First-principles data

Crystal  Symmetry  System  measured  Theory  Remark  E$_{form}$ [eV per atom]
Ba$_{2}$TiNbO$_{6}$  #123  -  -  DFT-PBE  -  -3.0
ordered Ta$_{0.2}$Nb$_{0.8}$N  #187  -  -  DFT (LDA)  doubtful: it includes the strain energy of another functional's geometry  -1.6
HfN  #194  -  HfN (B1, Fm-3m): formation enthalpy -88.2 kcal/mol (298 K)  SevenNet-l3i5 (machine-learned potential)  -  -1.8
Mg$_{3}$Hg$_{3}$As$_{2}$P  #174  -  -  PET-OMat-S (machine-learned potential)  -  -0.1
ZrI$_{2}$  -  two-dimensional crystal  -  DFT (LDA)  -  -1.3
ordered GeSe$_{0.5}$S$_{0.5}$  -  two-dimensional crystal  -  DFT (LDA)  -  -0.2
TaNbN2  C2  -  -  PET-MAD-S 1.6 (machine-learned potential)  -  -1.3
GaPbTe  #166  -  -  DFT (LDA)  -  0.0
half-Heusler ZrCoSb  -  -  -  DFT-PBE  -  -0.8
Hf$_{2}$CN  #123  -  -  DFT-PBEsol  -  -1.6
Ni$_{4}$AuCuSn$_{2}$  #38  -  -  SevenNet-l3i5 (machine-learned potential)  -  -0.1
Cr$_{2}$Te$_{3}$  #148  -  -  DFT-PBE  -  -0.2